Calculated properties

compound	system	theory	bond angle θ(Ge-O-Ge) [°]
diamond-cubic Ge	substitutional O dopant (O(Ge)), at the measured lattice, charge 0, C2v symmetry, atom: the defect's O, with 2 Ge as neighbours	DFT-r2SCAN	142